First-principles data

ordered ReSe0.5Te1.5 in P-1; BEEF-vdW; direction-averaged hole mass mh (harmonic mean): 0.584 m_0
SrY3Zn4 in P4/mmm; v2-sregTM; density of electronic states g(E) within roughly 0.4 eV on either side of the Fermi level: 0.786 states/eV per atom
SnSi2Ge3 in Cmc2_1; HSE (remark: doubtful); theoretical minimum direct energy gap: 0.215 eV
HfTa5C5 in C2/m; r²SCAN; a-axis lattice constant: 9.957 Å; b: 4.503 Å; cell parameter along the c axis: 6.283 Å
Rh2PtSn in P4/mmm; HSE; density of electronic states g(E) within roughly 0.4 eV on either side of the Fermi level: 0.505 states/eV per atom
PtAu2 in P-3m1, (0001) facet, 14.1 Å thin film; PET-OMat-S (machine-learned potential); surface energy σ: 0.84 J/m2
Ag5Sn2 in P-1, Zn substituting for Ag (next to 8 Ag and 4 Sn), 1 in 20; r²SCAN; density of electronic states g(E) within roughly 0.4 eV on either side of the Fermi level: 0.289 states/eV per atom
Sr2Pd6Sn in C2/m; HSE; cell volume per atom: 20.3 Å^3/atom